Computed values

HISS predicts that interstitial C near the interface of nitrided SiO2 on 4H-SiC(11-20) (2.3 Å into the 4H-SiC from interface 2, bonded to 1 C + 1 N + 1 Si at charge +2, bonded to 4 Si at charge -1) (remark: one site in one model; the defect moves or rebonds away from this site; its depth differs with its charge; the same calculation in HSE06 missed its lab check) has a transition level above valence band of 4H-SiC (0/-1) of 3.44 eV.